At the HSE06 level, (V_O + N) near the interface of amorphous SiO2 with overlying monoclinic HfO2(001) (0.6 Å from interface 1 on the amorphous SiO2 side) (remark: one site in one model; the defect moves or rebonds away from this site; includes a wider rearrangement of the stack; its depth differs with its charge; this method missed its lab check) shows a height of the +2/+1 charge-state transition level above the valence band maximum of monoclinic HfO2 of 1.75 eV.